Simulation summary

* hexagonal La2O3 (space group P-3m1), Cu on La's site, charge 0: r2SCAN meta-GGA (remark: such values missed their lab check) initial-state O 1s core-level binding energy shift relative to the pristine crystal, averaged over 3 atoms at 2.0 Å from the defect center (lower value of 2 inequivalent site types at that distance) 0.70 eV, O 1s BE shift vs. defect-free bulk in the initial-state approximation (single atom 2.0 Å from the defect centre, higher-valued of 2 environments at this distance) 0.94 eV, initial-state chemical shift of the oxygen 1s binding energy for one atom 2.9 Å from the centre of the defect, referenced to the perfect lattice -0.44 eV, ΔEB(O 1s) relative to the perfect crystal (initial state, mean of 2 atoms 3.4 Å from the defect centre) -0.31 eV, initial-state chemical shift of the oxygen 1s binding energy for one atom 3.9 Å from the centre of the defect, referenced to the perfect lattice -0.01 eV, ΔEB(O 1s) relative to the perfect crystal (initial state, mean of 2 atoms 4.1 Å from the defect centre) 0.05 eV
* fully strained Al0.25Ga0.75N on (0001) GaN, N atom (bonded to 4 Ga at 1.95 to 2.00 Å; 3.1 Å from the defect's centre; 6.2 Å into the GaN from the interface at the N face (000-1) of GaN) at an N vacancy (charge 0; spin moment 1 μB; 6.2 Å into the GaN from the interface at the N face (000-1) of GaN) in a stack: HSE06 ΔSCF (remark: atoms' shifts narrowly missed their lab check; one small model of the interface; the alloy is an ordered stand-in; the mean of any spin-split line) ΔEB(N 1s) relative to the same atom in the defect-free system 0.00 eV
* cubic gallium(III) phosphide, Si on the P site (Si_P), charge 0, spin 1/2, about Cs symmetry, nucleus: P with 4 Ga at 2.36 to 2.39 Å, 3.82 Å from the atom with the most spin, mean of 2 alike: HSE06 hybrid DFT (remark: probably depends on the cell's size; sensitive to the k-mesh) net unpaired spin inside the atomic Voronoi polyhedron 0.052 electrons, atomic s spin population ρs (PAW sphere) 0.002 electrons, spin-up minus spin-down p occupation in the atom's PAW sphere 0.033 electrons
* reactant complex of the gas-phase ligand exchange Ir(Me-amd)(CO)2 + Zn(C2H5)2 → Ir(C2H5)(CO)2 + Zn(Me-amd)(C2H5), singlet; Me-amd: N,N'-dimethylacetamidinate: PBE0-D3(BJ)//ωB97X-D3(BJ) (remark: not checked against measurements) ΔH_298 with respect to the isolated reactants -41.7 kJ/mol
* amorphous In-Ga-Zn oxide (In:Ga:Zn = 2:1:1), O atom (bonded to 2 Ga and 2 Zn; 2.83 Å from the defect) at an O vacancy with one H 2.1 Å away (charge -1; as H on metal; the missing O was bonded to 2 Ga and 1 Zn; the metals nearest to the vacant site are Ga at 1.6 Å, Zn at 1.9 Å, Ga at 1.9 Å, Ga at 2.7 Å and Zn at 3.4 Å): r2SCAN meta-GGA (remark: such values missed their lab check; a learned potential made the glass; it may ionize in a larger cell; metals trap two of the electrons, and in HSE06 such forms are almost never as stable as charge +1) ¹⁷O QCC (C_Q) 2.82 MHz, ηQ 0.39
* alpha-gallium(III) nitride, Cd–As complex (Cd_Ga–As_N), charge 0, spin 1/2, about Cs symmetry, nucleus: Ga with 3 N at 1.92 to 1.94 Å and 1 As at 2.28 Å, 2.28 Å from the atom with the most spin: r²SCAN on HSE06 geometries (remark: the isotropic part lacks core polarization; in a test radical the isotropic part was over 25% off the all-electron value) ⁶⁹Ga isotropic hyperfine coupling -43.7 MHz, ⁶⁹Ga anisotropic hyperfine parameter b (A∥ = a + 2b) 2.01 MHz
* wurtzite BeO (space group P63mc), B on Be's site next to a vacancy of Be, in its lowest form at each charge: DD-r²SCAN (remark: not checked against measurements) charge-state transition level (0/−1) referenced to the VBM 3.11 eV, d(ET − EV)/dp, 0/-1 level 5 meV/GPa, rate of change with pressure of EC − ET for the (0/-1) level 46 meV/GPa
* iodine-assisted abstraction NH3* + I* → NH2* + HI* on Mo(321) precovered with 6.3 I per nm², in-plane cell area 1.11 nm²: rev-vdW-DF2 (remark: this method missed its lab check on clean surfaces' barriers) activation energy relative to the separately adsorbed reactants 1.94 eV, ΔETS relative to the clean surface (gas-phase reference for both) 1.55 eV
* clean (10-10) surface of AlN, surface Al atom (bonded to 3 N, and to N of the adsorbate; 0.1 Å above the adsorbate-free surface's top heavy atom) beside intact adsorbed SiMe3(NHSiMe3), θ = 0.59 nm⁻²: r²SCAN+rVV10 (remark: at best metastable, as a reacted form is lower) Al-N bond length (min) 1.80 Å, largest bonded Al–N distance 1.90 Å, interatomic distance of the Al-N bond (substrate to adsorbate) 2.09 Å
* CH2OH adsorbed on Ir(111) precovered with 2.9 CH2CHCH2 per nm², 1.03 nm² cell: rev-vdW-DF2 (remark: this method missed its lab check on clean surfaces) ΔE_form with CH4, H2O and H2 gases as the energy reference 1.08 eV, coverage-induced change in adsorption energy from the clean surface (positive if weaker) 0.33 eV
* a-In-Zn-O (cation ratio In:Zn = 1:3), H atom (neighbours Zn at 1.61 Å (which has 3 O), Zn at 2.04 Å (4 O), In at 2.31 Å (5 O); nearest O at 2.66 and 2.80 Å) at an O vacancy holding one H (charge +1; as H on metal; the missing O was bonded to 1 In and 3 Zn; nearest metals Zn at 1.7 Å, Zn at 2.2 Å, In at 2.2 Å, Zn at 2.5 Å and Zn at 3.2 Å): HSE06 on r²SCAN geometries (remark: such values missed their lab check, which had only other elements; a learned potential made the glass) C_Q(²H) 0.060 MHz, ηQ 0.26
* zirconium boride (space group P6/mmm), Fe_i migration: RPBE on r²SCAN geometries (remark: not checked against measurements; may not be converged with the cell's size) solution energy at the highest saddle point, relative to bulk Fe 8.31 eV
* a single Ru adatom on one layer of pseudomorphic Ru on Pt(111): transition-state theory on RPBE with PBEsol's prefactor (remark: not checked against measurements; the added element's arrangement is assumed; the prefactor is assumed, and may be tenfold off) atomic exchange rate per path, adatom with surface atom, at 25 °C 4.7e-06 s⁻¹, atomic exchange rate per path, adatom with surface atom, at 100 °C 0.018 s⁻¹, atomic exchange rate per path, adatom with surface atom, at 250 °C 220 s⁻¹, atomic exchange rate per path, adatom with surface atom, at 400 °C 41000 s⁻¹
* In_Nb in a-NbN, unweighted average over sites: RPBE on r²SCAN geometries (remark: not checked against measurements; a learned potential made the glass) site-substitution energy against elemental bulk In and Nb 3.31 eV
* an O vacancy near the interface of HfSiO4 on Si(001), 2.7 Å into the amorphous HfSiO4 from interface 1, the upper (001) face of Si against HfSiO4, at a site bonded to 2 Hf + 1 Si, Fermi level at the VBM of Si, against O2 molecules: HSE06 hybrid DFT (remark: one site in one model; includes a wider rearrangement of the stack; not converged with the cell's size; a lower structure may be missing; not checked against measurements) E_f (q = +2) 4.82 eV
* non-crystalline In–Ga–Zn oxide with [In]:[Ga]:[Zn] = 2:1:3, Zn atom (bonded to 4 O at 1.96 to 2.06 Å), quenched sample no. 3, free of defects: r2SCAN meta-GGA (remark: such values missed their lab check; a learned potential made the glass) ⁶⁷Zn quadrupole coupling C_Q (eQV_zz/h) -16.7 MHz, ηQ 0.57
* substrate-free ZrO2 film 6 cation layers thick, cut parallel to the (100) plane of the antipolar Pbca crystal, 1 adsorbed HF per face per 27 Å² surface unit cell, indices based on a 10.1 × 5.3 × 5.1 Å unit cell: r²SCAN on r²SCAN+rVV10 geometries (remark: not checked against measurements; the bare film is only metastable) mean HF uptake energy per molecule, relative to the adsorbate-free film (negative if downhill) -2.307 eV
* Si-Si bond cleavage in Si(SiH3)3-SiH3 (a cluster model of silicon) by OH⁻ in aqueous solution, 3 additional explicit H₂O, etchant at 1 mol L⁻¹, associative reaction path: ωB97M-V/SMD//B3LYP-D4 (remark: this method missed its lab check) electronic energy of the pre-reaction complex with respect to the separated reactants -21.0 kJ/mol, electronic energy ΔE of the first TS (formation of the silicon-oxygen bond) with the isolated reactants as zero -18.4 kJ/mol, electronic energy of the first intermediate (adduct) relative to the separated reactants -28.2 kJ/mol, ΔE_elec of INT2 (bond broken, new group on the center) vs. separated reactants -29.2 kJ/mol, TS3 electronic energy (H transfer, vs. free reactants) 6.3 kJ/mol, relative electronic energy of the product complex (separated reactants set to zero) -100.5 kJ/mol
* SiF4 adsorbed on Si-terminated IrSi(011) (axes b < a < c) precovered with 5.1 Cl per nm², 1.57 nm² cell: RPBE//rev-vdW-DF2 (remark: the same calculation in rev-vdW-DF2 missed its lab check on clean surfaces) adsorption energy ΔE_ads (exothermic negative) 0.28 eV, coverage-induced change in adsorption energy from the clean surface (positive if weaker) 0.18 eV
* the reaction ZrCl4(g) + 2 SiH3CH3(g) → ZrSi2(s) + 2 CH4(g) + 4 HCl(g): optB88-vdW//rev-vdW-DF2 (remark: this method missed its lab check, putting depositions too far uphill) E_elec(products) − E_elec(reactants) 3.17 eV, ΔrG at 200 °C, pi = 1 bar for every gas 1.69 eV, ΔrG at 300 °C, pi = 1 bar for every gas 1.38 eV, ΔrG at 400 °C, pi = 1 bar for every gas 1.07 eV
* CH3CCCCH2* → CH3CC* + CH2C* over RhAl(110) terminated by Al and Rh, AlCl precoverage 4.9 nm⁻², in-plane cell area 1.01 nm²: harmonic transition-state theory on r²SCAN+rVV10//rev-vdW-DF2 (remark: the same calculation in rev-vdW-DF2 missed its lab check on clean surfaces' barriers; an adsorbed state may be short-lived) 200 °C forward rate constant, log10(k/s⁻¹) 0.3, 300 °C forward rate constant, log10(k/s⁻¹) 2.8, 400 °C forward rate constant, log10(k/s⁻¹) 4.6
* Ti2AlN (space group P63/mmc), interstitial Rh: PBEsol on r²SCAN geometries (remark: not checked against measurements) dissolution energy of Rh, referenced to bulk Rh 0.89 eV
* TiH3Cl + SiH4 → TiH4 + SiH3Cl (gas-phase ligand exchange): ωB97X-D3(BJ) ΔS‡(298 K, 1 bar) relative to separated reactants on the singlet surface -139.5 J/(mol K), ΔE_ZPE (singlet TS minus separated reactants) 8.6 kJ/mol
* adsorbate-free InP(110), reaction SiH3(NiPr2) → SiH3* + NiPr2* (dissociative adsorption), A = 1.47 nm² per surface cell: r²SCAN+rVV10 (remark: this method missed its lab check on barriers; a lower path may exist) surface reaction barrier from the adsorbed reactant, E_act 1.18 eV, transition state energy with respect to the isolated reactants 0.31 eV, activation energy of the reverse reaction 0.72 eV, max(Ej − Ei) over all states i and later states j of the reaction path 1.18 eV
* a-In-Ga-O (cation ratio In:Ga = 1:2), O atom (bonded to 1 In and 2 Ga; 3.89 Å from the defect) at interstitial H (charge -1; as a hydroxyl; nearest metals Ga at 2.5 Å, In at 2.7 Å, Ga at 3.1 Å, In at 3.2 Å and Ga at 3.2 Å): LAK on r²SCAN geometries (remark: such values missed their lab check; a learned potential made the glass; the structure isn't a minimum in HSE06; metals trap two of the electrons, and in HSE06 such forms are almost never as stable as charge +1; includes a lasting rearrangement of the glass) ¹⁷O QCC (C_Q) 2.77 MHz
* single gas-phase pair of neutral Ta and Pb atoms, lowest-energy spin-unrestricted solution found: scalar-relativistic r²SCAN ⟨S^2⟩ at 0.45 Å separation 0.75, ⟨S^2⟩ at 0.5 Å separation 0.75, ⟨S^2⟩ at 0.6 Å separation 0.76, ⟨S^2⟩ at 0.7 Å separation 0.75, ⟨S^2⟩ at 0.8 Å separation 0.75, ⟨S^2⟩ at 0.9 Å separation 0.75
* the reaction HCO* → CO* + H* on Al/Ru-terminated RuAl(110): rev-vdW-DF2 (remark: not checked against measurements) reaction energy with each species adsorbed separately -0.87 eV
* defect complex V_O + 2 F near the heterointerface of an amorphous ZrO2 film on amorphous Al2O3, 0.1 Å deep in a-Al2O3, measured from interface 1: TASK (remark: one site in one model; one charge is only metastable; the glass itself may hold the carrier; includes a wider rearrangement of the stack; its depth differs with its charge; the same calculation in HSE06 missed its lab check) Et − Ev (+1/0), a-ZrO2 -0.08 eV
* copper (space group Fm-3m), Mg impurity on the (111) surface, unreconstructed vicinal (332) surface, close-packed B-type steps (triangular microfacet), terrace width 11.7 Å, one Mg per 7.6 Å of step length, relative to Mg substituting for a surface Cu atom at the terrace center: RPBE on rescaled PBEsol geometries (remark: not checked against measurements) substitutional site energy at a step-edge Cu position -0.11 eV, substitutional site energy at a surface-layer Cu position at the step bottom 0.26 eV, energy of the adatom site at the step, with the extra Cu atom at its bulk chemical potential 0.07 eV, energy of the terrace adatom site, with the extra Cu atom at its bulk chemical potential 0.49 eV
* Si(100)-(2×1), with one H on each dimer atom, gain peak (mostly the antisymmetric deformation of CH3 bonded to O) in the infrared difference spectrum (after less before, reacting groups only, field normal to the surface, 20 cm-1 line width) of the step Si-H* + Hf(OMe)4 → Si-Hf(OMe)3* + MeOH, 1.2 nm² cell: r²SCAN+rVV10 (remark: not checked against measurements; the product may have lower forms) height-matched single-line IR intensity gained per simulation cell 12 km/mol
* monoclinic hafnium dioxide, Ta–Al complex (Ta_Hf–Al_Hf), charge -1, spin 1/2, about C1 symmetry, nucleus: Hf with 7 O at 2.03 to 2.25 Å, 3.38 Å from the atom with the most spin: r²SCAN on HSE06 geometries (remark: hardly checked against measurements for such a metal; the isotropic part lacks core polarization) isotropic hyperfine coupling constant of ¹⁷⁷Hf 22.8 MHz, dipolar ¹⁷⁷Hf hyperfine coupling constant T (A∥ = a_iso + 2T) -0.42 MHz
* amorphous In-Ga-Zn oxide (In:Ga:Zn = 3:2:1), In atom (bonded to 6 O at 2.13 to 2.34 Å), defect-free, quenched sample 7: HSE06 on r²SCAN geometries (remark: such values missed their lab check, which had only other elements; a learned potential made the glass; the sign means little, as η is near 1) C_Q (e²qQ/h) of ¹¹⁵In -85 MHz